Computed values

- monoclinic BaSI (010) surface in C2/m, 9.5 Å slab: WC (remark: doubtful: it includes the strain energy of another functional's geometry) specific surface energy 0.30 J m⁻²
- Hf3Cr2N5 in I4/mmm, (001) surface, 10.9 Å film: r2SCAN+rVV10 specific surface energy 1.43 J m⁻²
- MgHg2Zn2Te5 in R3m, (11-20) surface, 4.5 Å film: r²SCAN specific surface energy 0.20 J m⁻²
- Ag6Al in C2/m, (001) surface, 18.8 Å film: EAM (force field) specific surface energy 1.11 J m⁻²
- orthorhombic BaAuGa2 (001) surface in Cmcm, 14.4 Å slab: WC (remark: doubtful: it includes the strain energy of another functional's geometry) specific surface energy 0.88 J m⁻²
- monoclinic Li3AlGa2O6 (010) surface in Cm, 4.6 Å slab: HSE specific surface energy 0.89 J m⁻²
- orthorhombic AuAl (010) surface in Pnma, 3.5 Å slab: r²SCAN specific surface energy 1.12 J m⁻²
- orthorhombic Au3Sb2 (010) surface in Ibam, 17.0 Å slab: GGA-PBEsol specific surface energy 0.50 J m⁻²
- trigonal WCuAl (0001) surface in P3112, 8.5 Å slab: EAM (force field) specific surface energy 1.54 J m⁻²
- orthorhombic LiSrAs (010) surface in Pnma, 9.0 Å slab: BEEF-vdW (remark: doubtful: it includes the strain energy of another functional's geometry) specific surface energy 0.70 J m⁻²
- monoclinic Al5NAs4 (010) surface in Cm, 3.8 Å slab: vdW-DF3-opt2 (remark: doubtful: it includes the strain energy of another functional's geometry) specific surface energy 0.67 J m⁻²
- trigonal RaCa2As2 (11-20) surface in P-3m1, 12.2 Å slab: HSE specific surface energy 0.70 J m⁻²
- orthorhombic BaH2TeO2F4 (100) surface in Pmn21, 4.1 Å slab: r2SCAN+D3(BJ)-ATM specific surface energy 0.31 J m⁻²
- monoclinic Na2HgF4 (010) surface in C2/m, 8.5 Å slab: PET-MAD-S 1.6 (machine-learned potential) specific surface energy 0.49 J m⁻²
- tetragonal BeSiSb2 (110) surface in I-42d, 12.3 Å slab: GGA-PBEsol specific surface energy 0.85 J m⁻²
- monoclinic BiMnSe3 (010) surface in P21/m, 3.6 Å slab: HSE (remark: doubtful: it includes the strain energy of another functional's geometry) specific surface energy 0.11 J m⁻²
- rhombohedral NiAgCu5 (11-20) surface in R3m, 5.2 Å slab: EAM (force field) specific surface energy 1.52 J m⁻²
- trigonal HgSbAs (11-20) surface in P3m1, 15.8 Å slab: r²SCAN specific surface energy 0.20 J m⁻²
- Pt2CuZn in R-3m, (11-20) surface, 4.1 Å film: HSE (remark: doubtful: it includes the strain energy of another functional's geometry) specific surface energy 1.72 J m⁻²
- monoclinic Ga8Al3 (100) surface in C2/m, 4.3 Å slab: GGA-PBEsol specific surface energy 0.79 J m⁻²
- tetragonal LiAgMoO4 (100) surface in I-4, 12.6 Å slab: PET-MAD-S 1.6 (machine-learned potential) specific surface energy 0.33 J m⁻²
- RhNi4 in I4/mmm, (001) surface, 8.7 Å film: r²SCAN specific surface energy 2.57 J m⁻²
- Ag2Cu5 in R-3m, (0001) surface, 14.8 Å film: r²SCAN specific surface energy 0.83 J m⁻²
- AgF in P63/mmc, (10-10) surface, 7.9 Å film: HSE12 (remark: doubtful: it includes the strain energy of another functional's geometry) specific surface energy 0.30 J m⁻²